Crystal  Symmetry  Case  Theory  Lowest optical phonon at the zone centre (negative if imaginary) [cm⁻¹]
Zr5Co intermetallic  P4/mmm  in the Ti5Co lattice  HSE06  90.38
TaPt intermetallic  Pmma  [001] axis strained uniaxially by -2%  r²SCAN  56.48